Calculated properties

[HISS] RuNi5 in Pmmn, (010) surface, 3.7 Å film: net magnetization = 1.10 μB/atom
[HSE03+SOC] BaPt2Al2(100) surface in P4/nmm, No. 129, 4.4 Å slab: average DOS within approximately ±0.2 eV of the Fermi level = 0.360 states/eV per atom
[r²SCAN+SOC] TiTaNi2Si2 in Amm2, No. 38, neutral Si vacancy defect (14-fold site), 24-atom supercell, referenced to the pure elements (remark: doubtful: it includes the strain energy of another functional's geometry): formation enthalpy = 1.84 eV
[PBEsol] MoO2(111) surface in Fm-3m, No. 225, 8.5 Å slab: maximum local spin moment = 1.386 μB
[LDA] Ca2Ni3CuGa4 in P-4m2, No. 115, neutral Cu on the Ni site (5-fold site), 30-atom supercell, referenced to the pure elements (remark: doubtful: it includes the strain energy of another functional's geometry): formation enthalpy = 0.25 eV
[HSE06+D3(BJ)] ZnSiN2 in R3m, No. 160, neutral Si on the Zn site, periodic cell with 28 atoms: theoretical maximum bandgap in the neighbourhood of the Fermi energy = 2.316 eV, theoretical occupied-unoccupied gap = 2.316 eV
[LDA] Ta4AuSiC2 in P-6m2: average DOS within approximately ±0.4 eV of the Fermi level = 0.429 states/eV per atom
[SevenNet-l3i5 (machine-learned potential)] ordered ScTe0.5Se0.5 in R3m, No. 160, P incorporated on the Te sublattice, 1/7 substitution: energy of substitution = -0.55 eV
[r²SCAN+rVV10] Ti3B2 in P4/mbm, neutral Ti vacancy (12-fold site), 30-atom cell, B-rich: formation enthalpy = 0.84 eV
[r²SCAN] AuNi3In in C2/m: average DOS within approximately ±0.4 eV of the Fermi level = 0.974 states/eV per atom
[r²SCAN] Ag(311) surface, 12.2 Å slab: average nearest-neighbor distance = 2.846 Å, slab thickness between the outermost nuclei = 10.91 Å, minimum interatomic distance = 2.817 Å
[PBEsol] tysonite LaF3 in P-3c1, No. 165, Cl incorporated on the F sublattice (next to 6 F and 3 La), 1/54 substitution: energy of substitution = 3.04 eV
[PET-OMat-S (machine-learned potential)] Ga7Te10 in R32, No. 155, neutral Ga vacancy defect (site 3 of 3), 34-atom supercell, Ga-rich conditions: formation enthalpy = 1.51 eV
[v2-sregTM] Hf2Pt3Pd, (110) film, about 7 Å thick: theoretical band gap = 0.00 eV
[PET-OMat-S (machine-learned potential)] InN, W incorporated on the In sublattice, 1/18 substitution: energy of substitution = 0.65 eV
[HSE06] Ba2SrAg in R3m, No. 160: average DOS within approximately ±0.4 eV of the Fermi level = 1.031 states/eV per atom